Computed values

Formula & Case & Theory & Remark & Energy difference ΔE with respect to H at the surface adsorption site [eV] \\
\hline
interstitial hydrogen just below the ruthenium (10-10) surface & the most weakly bound atom of an adsorbed layer of 14.4 H atoms/nm² (10 per cell), with the others left on the surface, most stable site up to 2.15 Å deep & rev-vdW-DF2 & this method missed its lab check on pure metals & 0.82 \\